Computed values

Q: What does DFT (r2SCAN) give for Ca2Cu3GaAl4 (space group P-4m2)?
A: The calculated band gap is 0.00 eV.

Task: estimate the DFT (r2SCAN) result for NbV4N2 (space group C2/m).
Answer: volume 11.6 Å³/atom

Q: What does DFT (r2SCAN) give for SrRhGe3 (space group I4mm)?
A: The electrons per atom (filled shells, Rh 4d) is 8.5, the band centre from the Fermi level (filled shells, Rh 4d) is -2.79 eV, the electrons per atom (filled shells, Ge 4s) is 1.5, the band centre from the Fermi level (filled shells, Ge 4s) is -8.33 eV, the electrons per atom (filled shells, Ge 4p) is 2.8 and the band centre from the Fermi level (filled shells, Ge 4p) is -3.12 eV.

Task: estimate the hybrid DFT (HSE06) result for Ni3Mn2Nb(PO4)6 (space group P1).
Answer: calculated least direct gap 0.79 eV

Task: estimate the hybrid DFT (HSE06) result for Cs2BeH4 (space group Pnma).
Answer: calculated band gap 5.38 eV

Q: What does r²SCAN+rVV10 give for La3MgAlSe7 (space group P63)?
A: The bulk over shear modulus is 2.02, the longitudinal sound speed is 4.00 km/s, the transverse sound speed is 2.19 km/s, the mean sound speed is 2.44 km/s, the Debye temperature is 246 K and the minimum lattice thermal conductivity is 0.53 W/(m K).

Task: estimate the DFT (r2SCAN) result for LaY3N4 (space group P2/c).
Answer: mean Bader charge (La) 1.78 e, mean Bader charge (Y) 1.98 e and mean Bader charge (N) -1.93 e

Task: estimate the DFT (r2SCAN) result for CoNi2Pt8 (space group C2/m).
Answer: nearest neighbours (Ni–Pt) 2.63 Å and nearest neighbours (Co–Pt) 2.68 Å

Task: estimate the DFT (r2SCAN) result for primitive tetragonal LuRh4B4.
Answer: bulk modulus 249 GPa

Task: estimate the DFT (r2SCAN) result for ordered PdSn0.5Ge0.5 (space group Pmn21).
Answer: bulk modulus 123 GPa

Q: What does r²SCAN + spin-orbit coupling give for CsAlH5As3O12 (space group Cc)?
A: The valence spin splitting is 0.00 meV and the conduction spin splitting is 0.00 meV.

Q: What does r²SCAN+U give for Cu3FeCmTi3O12 (space group R-3)?
A: The net moment is 9 μB per formula unit and the magnetisation is 0.51 T.

Task: estimate the DFT (r2SCAN) result for Co3PdSb8 (space group P2/m).
Answer: field gradient Vzz (Pd) 4.72 ×10²¹ V/m², field gradient's asymmetry (Pd) 0.98, quadrupole coupling size (Pd) 75.4 MHz and highest NQR line (Pd) 20.0 MHz

Q: What does DFT (r2SCAN) give for Pd4Cu3In2 (space group C2/m)?
A: The volume is 14.9 Å³/atom.

Task: estimate the DFT (r2SCAN) result for TlNbV2O8 (space group Pnma).
Answer: formation energy -2.48 eV/atom

Task: estimate the DFT (r2SCAN) result for RbGdP4O12 (space group P21/c).
Answer: bulk over shear modulus 1.70, longitudinal sound speed 5.35 km/s, transverse sound speed 3.08 km/s, mean sound speed 3.42 km/s, Debye temperature 426 K and minimum lattice thermal conductivity 1.1 W/(m K)

Q: What does DFT (r2SCAN) give for LaCo2B2N (space group I4/mmm)?
A: The interband ε2 (3 eV) is 14 and the interband ε2 (5 eV) is 5.5.

Q: What does r²SCAN+rVV10 give for La3GaSe2 (space group Immm)?
A: The shear modulus is 35.3 GPa, the Young's modulus is 89.6 GPa, the Poisson ratio is 0.27, the density is 6.11 g/cm³, the hydrostatic bulk modulus is 64.8 GPa and the universal anisotropy index is 1.9.

Q: What does DFT (r2SCAN) give for Mg2Ag2Au5 (space group P-1)?
A: The interband ε2 (3 eV) is 6.1 and the interband ε2 (5 eV) is 4.1.

Task: estimate the DFT (r2SCAN) result for MgZn2S3 (space group Cmc21).
Answer: bulk modulus 71 GPa

Q: What does DFT (r2SCAN) give for LaNiAgGe2 (space group I-4m2)?
A: The mean interband ε2 from 800 to 2500 nm is 18.

Q: What does DFT (r2SCAN) give for Y2RhPt3Al4 (space group P-4m2)?
A: The elastic constant (C11) is 160 GPa, the elastic constant (C12) is 143 GPa, the elastic constant (C13) is 119 GPa, the elastic constant (C33) is 179 GPa, the elastic constant (C44) is 46.3 GPa and the elastic constant (C66) is 56.5 GPa.

Task: estimate the DFT (r2SCAN) result for the 121Sb Mössbauer spectrum of Ca2MgSbO6 (space group P21/c).
Answer: isomer shift against InSb (Sb) 8.57 mm/s, quadrupole coupling (Sb) 0.65 mm/s, field gradient Vzz (Sb) -1.49 ×10²¹ V/m² and field gradient's asymmetry (Sb) 0.33

Q: What does DFT (r2SCAN) give for Ta5W4Rh (space group P4/mmm)?
A: The absorption of a small sphere in water (400 to 700 nm) is 14 μm²/μm³ and the absorption of a small sphere in water (700 to 1350 nm) is 3.7 μm²/μm³.